With HSE, we obtain for Al substituting for Ga, with H added, near the a-HfO$_2$/a-InGa$_3$Zn$_2$O$_8$ interface (3.0 Å into the amorphous InGa3Zn2O8 from interface 1) (remark: one site in one model; not checked against measurements) a binding energy relative to interstitial H 4.9 Å into amorphous InGa$_3$Zn$_2$O$_8$, bound positive, Fermi level at the amorphous InGa$_3$Zn$_2$O$_8$ valence band edge of 0.04 eV, an E$_b$(H) referenced to H interstitial 4.9 Å inside a-InGa$_3$Zn$_2$O$_8$, bound > 0, E$_F$ = midgap of a-InGa$_3$Zn$_2$O$_8$ of 0.04 eV and an E$_b$ (positive if bound) vs. interstitial H 4.9 Å into amorphous InGa$_3$Zn$_2$O$_8$, E$_F$ at the conduction band minimum of amorphous InGa$_3$Zn$_2$O$_8$ of 0.04 eV.